First-principles data

At the HSE06 on r2SCAN+rVV10 geometries level, a vacancy of O at the 180° domain wall on (100) in polar orthorhombic (Pca21) Hf0.5Zr0.5O2 (with the tetragonal pattern reversed and the polar layers in register, cations ordered in planes that alternate along c, charge +1, defect at (0.25, 0.75, 0.25) of the non-polar parent's cell, 3-fold O site, one defect per 51 Å² of wall) (remark: not checked against measurements; uncorrected for its images' field, which can attract the wall) shows an abs(E_domain 1 − E_domain 2) of the defect of 0.006 eV.
According to PBEsol on r2SCAN+rVV10 geometries, aluminum replacing hafnium paired with a vacancy of oxygen at the 180-degree domain wall on (100) in polar orthorhombic (Pca21) HfO₂ (with the tetragonal pattern reversed and the polar layers in register, charge +1, defect at (0, 0, 0) and (0.25, -0.25, -0.25) of the non-polar parent's cell, 3-fold O site, one defect per 51 Å² of wall) (remark: not checked against measurements; the defect partly reverses its neighbours; the defect changes its form as the wall passes; uncorrected for its images' field, which can attract the wall) has an abs(E_domain 1 − E_domain 2) of the defect of 0.617 eV.
At the HSE06 on r2SCAN+rVV10 geometries level, lanthanum replacing hafnium paired with a vacancy of oxygen at the 180-degree domain wall on (100) in polar orthorhombic (Pca21) Hf₀.₅Zr₀.₅O₂ (with the tetragonal pattern kept and the polar layers in register, cations ordered in planes that alternate along c, charge +1, defect at (0, 0, 0) and (0.25, -0.25, 0.25) of the non-polar parent's cell, 3-fold O site, one defect per 51 Å² of wall) (remark: not checked against measurements; the defect changes its form as the wall passes; the defect's form is only metastable; uncorrected for its images' field, which can attract the wall) shows an abs(E_domain 1 − E_domain 2) of the defect of 0.413 eV.
At the PBEsol on r2SCAN+rVV10 geometries level, La in place of Hf paired with a vacancy of O at the head-to-tail 90° domain wall on (011) in polar orthorhombic (Pca21) HfO2 (a twin that exchanges b and c, by the operation (a,c,b), charge +1, defect at (0, 0, 0) and (0.25, -0.25, -0.25) of the non-polar parent's cell, 3-fold O site, one defect per 74 Å² of wall) (remark: not checked against measurements; the periodic cell distorts the wall's potential step; uncorrected for its images' field, which can attract the wall) shows an abs(E_domain 1 − E_domain 2) of the defect of 0.000 eV.